formula & space group & case & functional & remark & result \\
\hline
Ta$_{3}$W$_{2}$Mo & P4/mmm & - & N12 & - & volume 16.5 Å3/atom \\
Sb$_{2}$Te$_{5}$ & C2/m & 2D sheet, 2-layer & HISS+SOC & - & calculated lowest direct band-gap energy E$_{dir}$ 1.067 eV \\
(100) Zr$_{2}$PdAl$_{2}$ surface & P4/mbm & 19.4 Å thick & DFT-HSE06 & doubtful: it includes the strain energy of another functional's geometry & γ$_{surf}$ 2.01 J m-2 \\
Ti$_{3}$Se$_{4}$ & P6$_{3}$/m & N dopant on a Se site (6-fold site), 6.25% N-doped & r²SCAN+SOC & - & DOS within ~0.4 eV of E$_{F}$ 0.578 states/eV per atom \\